compound; space group; system; functional; remark; result
Hf2CrIn; P4/mmm; Sn_In, 1 out of 8; OFR2; -; DOS within ~0.4 eV of EF 0.665 states/eV per atom
ordered Ge3.5Si1.5C3; Cm; P_C (site 1 of 6), 8.33% P-doped; DFT (PBEsol); -; DOS within ~0.4 eV of EF 0.151 states/eV per atom
hexagonal GaTe; P63/mmc; -; HLE17; -; DOS within ~0.4 eV of EF 0.013 states/eV per atom
Hf4Mn3Ir; Pmmm; -; DFT (r2SCAN); -; "DOS within ~0.4 eV of EF 0.757 states/eV per atom; electron spin polarization in an energy window around EF -69.00 %; maximum local spin moment 0.961 Bohr magnetons"
Ca2Rh3NiGa4; P-4m2; Ga_Rh^× (4-fold site), 30 atoms/cell; rev-vdW-DF2; -; DOS within ~0.4 eV of EF 0.484 states/eV per atom
La5Ir2Sn; Fmmm; -; DFT (PBEsol); -; DOS within ~0.4 eV of EF 0.939 states/eV per atom
A15 V3Ge; Pm-3n; Mo substituting for V, 4.17% Mo; optPBE-vdW; -; DOS within ~0.4 eV of EF 1.262 states/eV per atom
NbRh; Pmma; Cd substituting for Rh (site 1 of 2), 1 in 12; r2SCAN+rVV10; -; DOS within ~0.4 eV of EF 0.817 states/eV per atom
Zr3Pt4Si4; C2/m; Bi_Si (next to 6 Pt and 3 Zr), 1 out of 12; DFT (r2SCAN); -; DOS within ~0.4 eV of EF 0.352 states/eV per atom
Sc3Si5; P31m; Sc_i^×, 24 atoms/cell; DFT (r2SCAN); doubtful: the average over energy may be far from the value at the Fermi level itself, and can even change the other way; DOS within ~0.4 eV of EF 0.403 states/eV per atom
Ca2Pd3AuGa4; C222; Al_Ga (site 2 of 3), 1 out of 12; hybrid DFT (HSE06); doubtful: the cells may differ in a second way, such as a distortion that only some of them made, so their differences needn't come from the stated change; DOS within ~0.4 eV of EF 0.385 states/eV per atom
Sc5AsSe4; Immm; V_Sc^× (site 2 of 3), 30 atoms/cell; r2SCAN+SOC; -; DOS within ~0.4 eV of EF 0.491 states/eV per atom